Computed values

interstitial H in amorphous InGaZnO4 (cooled at 270 K/ps), 168-atom sample no. 6, Fermi level at the conduction band minimum, against ½H2 | HSE06 (remark: a learned potential made the glass; the activation energy is too high, to judge by measurements) | E_f + Em (lowest formation energy, long-range migration barrier), q = +1 0.12 eV